DFT results

Compound, Case, Functional, Remark, Result
bare (0001) surface of α-Al2O3, "surface Al atom (bonded to 3 O, and to Cl of the adsorbate; 0.4 Å above the adsorbate-free surface's top heavy atom) beside reacted BCl3 (split into BCl2 (on Al and O) and Cl (on Al)), coverage 0.73 per nm²", HSE06 ΔSCF on r²SCAN+rVV10 geometries, "its lab check passed, but had no case like this; its calibration, in a metal, may not carry over; other products may be lower", "EB(Al 2p3/2) (adsorbate-free surface E_vac = 0, calibrated to one experimental line) 79.41 eV"
bare RuAl(110), "surface Al atom (bonded to 6 Ru and 4 Al, and to 2 C and Ru of the adsorbate; 0.1 Å below the adsorbate-free surface's top heavy atom) beside reacted tricarbonyl(2,3-dimethylbutadiene)ruthenium (split into C8H10O2Ru (on Al and Ru) and CO (on Ru)), coverage 1.00 per nm²", r²SCAN ΔSCF on r²SCAN+rVV10 geometries, "its lab check passed, but had no case like this; its calibration, in a metal, may not carry over; other products may be lower", "Al 2p3/2 BE (vs. EF, one-point calibration to experiment) 72.26 eV"
bare AlN(10-10) surface, "surface Al atom (bonded to 4 N, and to Al of the adsorbate; 1.1 Å below the adsorbate-free surface's top heavy atom) beside intact adsorbed AlCl3, coverage 1.08 per nm²", r²SCAN ΔSCF on r²SCAN+rVV10 geometries, "its lab check passed, but had no case like this; its calibration, in a metal, may not carry over; at best metastable, as a reacted form is lower", "EB(Al 2p3/2) (adsorbate-free surface E_vac = 0, calibrated to one experimental line) 77.61 eV"